Computed values

crystal & symmetry & functional & remark & Pugh's ratio B/G & longitudinal elastic wave velocity (v$_{l}$) [km/s] & shear wave velocity [km/s] & average speed of sound [km/s] & θ$_{D}$ [K] & minimal lattice thermal conductivity (k$_{min}$) [W m⁻¹ K⁻¹] \\
\hline
CoGa$_{8}$Zr$_{2}$ & P4/mmm, tetragonal & r²SCAN & metallic, and in good metals electrons carry most of the heat & 2.14 & 4.96 & 2.66 & 2.97 & 349 & 0.89 \\
EuCo2As2 & I4/mmm & r²SCAN & metallic, and in good metals electrons carry most of the heat & 1.59 & 4.37 & 2.56 & 2.84 & 330 & 0.80 \\
6-manganese tetraphosphide & - & r²SCAN & - & 1.14 & 8.74 & 5.56 & 6.11 & 746 & 1.9 \\
Mn2NbV3(PO4)6 & P1 & r2SCAN+U & - & 2.58 & 7.79 & 3.94 & 4.41 & 565 & 1.6 \\
Ga$_{4}$Pt$_{3}$SnSr$_{2}$ & P$\bar{4}$m2, tetragonal & r²SCAN & metallic, and in good metals electrons carry most of the heat & 4.08 & 3.62 & 1.55 & 1.76 & 191 & 0.50 \\
CFeY$_{2}$Zn & P4/mmm, tetragonal & r²SCAN & metallic, and in good metals electrons carry most of the heat & 1.64 & 5.53 & 3.21 & 3.56 & 402 & 0.95 \\
ordered Sr$_{0.5}$Ca$_{0.5}$Ge & Pmc2$_{1}$, orthorhombic & r²SCAN & metallic, and in good metals electrons carry most of the heat & 1.39 & 4.63 & 2.81 & 3.11 & 309 & 0.64 \\
Ag$_{2}$S$_{6}$TeV$_{3}$ & Pm, monoclinic & r²SCAN & metallic, and in good metals electrons carry most of the heat & 1.61 & 4.78 & 2.79 & 3.09 & 351 & 0.84 \\
Co$_{2}$Hf$_{2}$Ta & Immm, orthorhombic & r²SCAN & metallic, and in good metals electrons carry most of the heat & 3.55 & 4.27 & 1.93 & 2.18 & 255 & 0.70 \\
Ir$_{3}$Ti$_{2}$Zn$_{2}$ & C2/m, monoclinic & r²SCAN & metallic, and in good metals electrons carry most of the heat & 2.32 & 4.45 & 2.33 & 2.61 & 316 & 0.84 \\
AgCuSn & F$\bar{4}$3m, cubic & r²SCAN & metallic, and in good metals electrons carry most of the heat & 3.70 & 3.78 & 1.68 & 1.90 & 211 & 0.56 \\
Na2AgSb & Cmcm & r2SCAN+rVV10 & - & 1.67 & 3.38 & 1.95 & 2.17 & 219 & 0.47 \\
Nb$_{2}$Ta$_{3}$Ti & Cmmm, orthorhombic & r²SCAN & metallic, and in good metals electrons carry most of the heat & 3.93 & 4.35 & 1.89 & 2.14 & 243 & 0.66 \\
Cs$_{2}$S$_{10}$Sb$_{2}$Sn$_{3}$ & P2$_{1}$/c, monoclinic & r2SCAN+rVV10 & - & 1.51 & 2.84 & 1.69 & 1.87 & 181 & 0.37 \\
Rh$_{4}$Si$_{4}$Zr$_{3}$ & Immm, orthorhombic & r²SCAN & metallic, and in good metals electrons carry most of the heat & 2.06 & 6.51 & 3.53 & 3.94 & 469 & 1.2 \\
Li2CaSiO4 & I-42m & r²SCAN & - & 1.70 & 7.86 & 4.51 & 5.01 & 687 & 2.0 \\
Ag$_{2}$Ca$_{4}$GaZn & R$\bar{3}$m, rhombohedral & r²SCAN & metallic, and in good metals electrons carry most of the heat & 1.62 & 4.14 & 2.41 & 2.67 & 273 & 0.59 \\
HfInRh & P$\bar{6}$2m, hexagonal & r²SCAN & metallic, and in good metals electrons carry most of the heat & 3.54 & 4.21 & 1.91 & 2.15 & 242 & 0.64 \\
Mn$_{2}$Ni$_{9}$Sn & P4/mmm, tetragonal & r²SCAN & metallic, and in good metals electrons carry most of the heat & 2.03 & 5.83 & 3.18 & 3.55 & 466 & 1.3 \\
C$_{22}$H$_{16}$N$_{2}$O$_{14}$ & P$\bar{1}$, triclinic & r2SCAN+rVV10 & - & 2.04 & 4.31 & 2.35 & 2.62 & 370 & 1.1 \\
caesium nitrate & Pmmn, orthorhombic & r²SCAN & - & 2.01 & 3.00 & 1.64 & 1.83 & 209 & 0.52 \\
Mg$_{4}$PdZn$_{3}$ & P4/mmm, tetragonal & r²SCAN & metallic, and in good metals electrons carry most of the heat & 2.34 & 4.58 & 2.39 & 2.68 & 311 & 0.79 \\
ordered Hg$_{0.25}$Cd$_{0.75}$S & Pmn2$_{1}$, orthorhombic & r2SCAN+rVV10 & - & 4.13 & 3.88 & 1.66 & 1.88 & 191 & 0.47 \\
Al$_{5}$CuPtSr & Imm2, orthorhombic & r²SCAN & metallic, and in good metals electrons carry most of the heat & 1.49 & 5.52 & 3.29 & 3.64 & 410 & 0.97 \\